Simulation summary

an O vacancy near the interface of amorphous La2O3 on amorphous HfO2 (4.1 Å into the amorphous HfO2 from interface 2, at a site bonded to 3 Hf) was studied in DFT-HSE06 (remark: one site in one model), where its net spin moment (charge state 0) equals 0.00 μB and its shortest distance across the vacancy, Hf-Hf (charge state 0) equals 3.39 Å. O vacancy with 2 added F atoms near the monoclinic HfO2(001)/amorphous SiO2 interface (0.6 Å from interface 1 on the amorphous SiO2 side) was studied in DFT-HSE06 (remark: one site in one model), where its net spin moment (charge state 0) equals 0.00 μB. a dangling bond on a Ga atom bonded to three N, with S added, near the interface of SiO2 on the polar orientations of GaN (0.7 Å deep in GaN, interface 1, Ga-face (0001) GaN/SiO2) was studied in DFT-HSE06 (remark: one site in one model; the passivant also bonds to other atoms; its depth differs with its charge), where its net spin moment (charge state +3) equals 0.00 μB, its length of the S atom's shortest bond, to O (charge state +3) equals 1.579 Å and its intrinsic atomic orbital (IAO) charge of the S atom (charge state +3) equals 0.95 e. interstitial H near the interface of Si3N4 on GaN(1-100) (4.6 Å into the amorphous Si3N4 from interface 2, bonded to 1 N at charge +1, bonded to 1 Si at charge -1) was studied in DFT-HSE06 (remark: one site in one model), where its net spin moment (charge state -1) equals 0.00 μB, its length of the H atom's shortest bond, to Si (charge state -1) equals 1.523 Å and its intrinsic atomic orbital (IAO) charge of the H atom (charge state -1) equals -0.27 e. Within DFT-HSE06, Hf-on-In substitutional defect near the amorphous HfO2/amorphous In2O3 heterointerface (3.0 Å from interface 1 in a-In2O3, coordinated by 6 O) (remark: one site in one model) is found to have a net spin moment (charge state +3) of 0.00 μB, a length of the Hf atom's shortest bond, to O (charge state +3) of 2.010 Å and an intrinsic atomic orbital (IAO) charge of the Hf atom (charge state +3) of 1.62 e. Within DFT-HSE06, P occupying a lattice site of Si with additional H near the interface between a film of Al2O3 and its Si(001) substrate (depth 3.2 Å in the Si, upper (001) face against Al2O3, interface 1) (remark: one site in one model; the passivant doesn't stay bonded at the defect) is found to have a net spin moment (charge state +2) of 0.00 μB. Within DFT-HSE06, V_O near the SiO2/Al0.25Ga0.75N interface on the polar faces of Al0.25Ga0.75N (amorphous SiO2 on Al0.25Ga0.75N(0001) (metal polarity), interface 1, 1.4 Å into the SiO2, site with 1 bonds to Ga and 2 to Si) (remark: one site in one model) is found to have a net spin moment (charge state -2) of 0.00 μB and a shortest distance across the vacancy, Si-Ga (charge state -2) of 2.53 Å. Within rev-vdW-DF2 on r²SCAN+rVV10 geometries, one H2 molecule on free-standing graphene with a four-atom hole (one C and its three neighbours) (at the saddle point for passage through the sheet) (remark: the spin state depends on the k-mesh) is found to have a net spin moment of 0.01 μB. Within DFT-HSE06, interstitial Zn near the a-SiO2/a-InGaZnO4 interface in structure model 2 (3.9 Å into the amorphous SiO2 from interface 2, bonded to 3 O at charge +2, unbonded at charge 0) (remark: one site in one model; its depth differs with its charge) is found to have a net spin moment (charge state +2) of 0.00 μB, a length of the Zn atom's shortest bond, to O (charge state +2) of 1.811 Å and an intrinsic atomic orbital (IAO) charge of the Zn atom (charge state +2) of 1.52 e. Within DFT-HSE06, a vacancy on the Si site near the interface of SiO2 and relaxed Si0.75Ge0.25 (001) (7.9 Å from interface 1 on the Si0.75Ge0.25 side, at a site with 1 Ge and 3 Si nearest neighbours) (remark: one site in one model; the defect moves or rebonds away from this site) is found to have a net spin moment (charge state -1) of 1 μB, a shortest distance across the vacancy, Si-Si (charge state -1) of 2.44 Å and a largest Hirshfeld spin of one atom, on Ge (charge state -1) of 0.41 μB. N on O's site near the interface of Al2O3 on Al0.25Ga0.75N(0001) (2.8 Å into the amorphous Al2O3 from interface 1, the Ga face, (0001), of Al0.25Ga0.75N against Al2O3, at a site bonded to 4 Al) was studied in DFT-HSE06 (remark: one site in one model), where its net spin moment (charge state +2) equals 1 μB, its length of the N atom's shortest bond, to O (charge state +2) equals 1.371 Å, its intrinsic atomic orbital (IAO) charge of the N atom (charge state +2) equals -0.35 e and its largest Hirshfeld spin of one atom, on N (charge state +2) equals 0.61 μB. Within DFT-HSE06, an O vacancy with 2 N in place of 2 O beside it near the interface of Al2O3 on GaN(0001) (a-Al2O3/GaN(0001) Ga-face, interface 1, 0.8 Å into the a-Al2O3) (remark: one site in one model; involves a charge at which two N have bonded as N2 or its anion; the defect moves or rebonds away from this site) is found to have a net spin moment (charge state +4) of 0.00 μB. Within DFT-HSE06, the Si vacancy near the interface of a SiO2 layer on 4H-SiC(1-100) (interface 2, 3.8 Å deep in SiC (4H polytype), site with C coordination number 4) (remark: one site in one model) is found to have a net spin moment (charge state -3) of 1 μB, a shortest distance across the vacancy, C-C (charge state -3) of 3.36 Å and a largest Hirshfeld spin of one atom, on C (charge state -3) of 0.54 μB. interstitial C near the interface of Al2O3 on 4H-SiC(0001) (1.1 Å into the amorphous Al2O3 from interface 1, the Si face, (0001), of 4H-SiC against Al2O3, bonded to 1 Al + 2 O at charge +2, bonded to 3 Al + 1 O at charge -2) was studied in DFT-HSE06 (remark: one site in one model), where its net spin moment (charge state +2) equals 0.00 μB, its length of the C atom's shortest bond, to O (charge state +2) equals 1.280 Å and its intrinsic atomic orbital (IAO) charge of the C atom (charge state +2) equals 0.31 e. a missing oxygen atom with 2 added hydrogen atoms near the Si(001)/Si4O5N2 interface (1.5 Å from interface 1 on the amorphous Si4O5N2 side) was studied in DFT-HSE06 (remark: one site in one model; its depth differs with its charge), where its net spin moment (charge state +1) equals 1 μB and its largest Hirshfeld spin of one atom, on Si (charge state +1) equals 0.47 μB. W on Hf's site near the interface of amorphous HfO2 on monolayer WSe2 (2.7 Å into the amorphous HfO2 from interface 1, at a site bonded to 7 O) was studied in HSE06+D3(BJ) (remark: one site in one model), where its net spin moment (charge state 0) equals 2 μB, its length of the W atom's shortest bond, to O (charge state 0) equals 1.925 Å, its intrinsic atomic orbital (IAO) charge of the W atom (charge state 0) equals 1.61 e and its largest Hirshfeld spin of one atom, on W (charge state 0) equals 1.53 μB.